r²SCAN run on Ba3YNb2O9 (P-3m1) finished: resistivity times mean free path along worst axis = 335 ×10⁻¹⁶ Ω m²
r²SCAN run on La2Fe (C2/m) finished: resistivity times mean free path along worst axis = 36.3 ×10⁻¹⁶ Ω m², spin polarisation of current = 7 %
r²SCAN run on Ti4WZn3 (P4/mmm) finished: resistivity times mean free path along worst axis = 32.7 ×10⁻¹⁶ Ω m²
r²SCAN run on Rh6PtAl (C2/m) finished: resistivity times mean free path along worst axis = 12.9 ×10⁻¹⁶ Ω m²
r²SCAN run on Ca2NiPt3Al4 (P-4m2) finished: resistivity times mean free path along worst axis = 27.4 ×10⁻¹⁶ Ω m²
r²SCAN run on Hf2Zr3Sb3 (P63/mcm) finished: resistivity times mean free path along worst axis = 33.1 ×10⁻¹⁶ Ω m², spin polarisation of current = -19 %
r²SCAN run on TaNiPt4 (Cmmm) finished: resistivity times mean free path along worst axis = 20.1 ×10⁻¹⁶ Ω m²
r²SCAN run on La6Ag2Al (Immm) finished: resistivity times mean free path along worst axis = 31.7 ×10⁻¹⁶ Ω m², spin polarisation of current = -5 %
r²SCAN run on Ni3PdN (Cmmm) finished: resistivity times mean free path along worst axis = 16.5 ×10⁻¹⁶ Ω m², spin polarisation of current = 8 %
r²SCAN run on Mo4Mn2Al3C3 (C2/c) finished: resistivity times mean free path along worst axis = 28.4 ×10⁻¹⁶ Ω m², spin polarisation of current = -25 %
r²SCAN run on PdPt5 (Cmmm) finished: resistivity times mean free path along worst axis = 5.91 ×10⁻¹⁶ Ω m²
r²SCAN run on Hf4SnC3 (P63/mmc) finished: resistivity times mean free path along worst axis = 19.2 ×10⁻¹⁶ Ω m²